V₆CN₂ in P-31m; r2SCAN; net moment 0.00 μB per atom
MgOsO₄ (magnesium osmium oxide) in Cmmm; r2SCAN; net moment 0.00 μB per atom
intermetallic Cu₄Au₃Zn in P4/mmm; r2SCAN; net moment 0.00 μB per atom
Pd₈ZnSb₂ (palladium zinc antimonide) in Immm; r2SCAN; net moment 0.00 μB per atom
CsCl-type BeTi; r2SCAN+rVV10; net moment 0.00 μB per atom
MoTeSe in P-3m1; optB86b-vdW; net moment 0.00 μB per atom
RbGdO₂ (rubidium gadolinium oxide) in R-3m; r2SCAN; net moment 0.00 μB per atom
Mg₂ZnO₃ (magnesium zinc oxide) in P-3m1; HSE06; net moment 0.00 μB per atom